In4N2PSb [Cm] / MS0 / density of electronic states g(E) within roughly 0.2 eV on either side of the Fermi level: 0.166 states/eV per atom